First-principles data

AuIn15O24 (#5) | HSE06 | volume 13.1 A^3/atom